- AgSn2Bi (space group Cmcm): r²SCAN (remark: without LO-TO splitting) highest phonon wavenumber at q = 0 (without LO–TO splitting) 112 cm-1